{"compound": "MnLiGe", "space_group": "F4̄3m", "method": "r2SCAN", "net magnetization [μ_B/atom]": 1.33}
{"compound": "YLiAs₂", "space_group": "P4/nmm", "method": "PBE", "net magnetization [μ_B/atom]": 0.00}
{"compound": "GaOsMnCr", "space_group": "F4̄3m", "method": "r2SCAN", "net magnetization [μ_B/atom]": 0.02}
{"compound": "InPtTa", "space_group": "F4̄3m", "method": "r2SCAN", "net magnetization [μ_B/atom]": 0.00}
{"compound": "Na₅CsAs₂", "space_group": "P3m1", "method": "r²SCAN+rVV10", "net magnetization [μ_B/atom]": 0.00}
{"compound": "Mo₃CsTe₆", "space_group": "P2₁/m", "method": "r²SCAN+rVV10", "remark": "the magnetic order is undecided", "net magnetization [μ_B/atom]": 0.04}
{"compound": "W₄TiC₅", "space_group": "R3̄m", "method": "r2SCAN", "net magnetization [μ_B/atom]": 0.00}
{"compound": "hexagonal barium zirconium selenide", "space_group": "P6₃/mmc", "method": "PBE", "net magnetization [μ_B/atom]": 0.00}
{"compound": "NiMgGe", "space_group": "P4/nmm", "method": "r²SCAN+rVV10", "net magnetization [μ_B/atom]": 0.00}
{"compound": "Li7SiSb", "space_group": "P3m1", "method": "r²SCANh", "net magnetization [μ_B/atom]": 0.00}
{"compound": "KCuI3", "space_group": "C2/m", "method": "r2SCAN", "net magnetization [μ_B/atom]": 0.00}
{"compound": "RbNa2CoO4", "space_group": "I-42m", "method": "PBE", "net magnetization [μ_B/atom]": 0.00}
{"compound": "MgNaI₃", "space_group": "C2/m", "method": "r2SCAN", "net magnetization [μ_B/atom]": 0.00}
{"compound": "KNiF4", "space_group": "P-62m", "method": "r²SCAN+U", "net magnetization [μ_B/atom]": 0.00}
{"compound": "Rh₄Zr₃Ge₄", "space_group": "Immm", "method": "r2SCAN", "net magnetization [μ_B/atom]": 0.00}
{"compound": "MnN₂H₆S", "space_group": "Imm2", "method": "r²SCAN+rVV10", "net magnetization [μ_B/atom]": 0.00}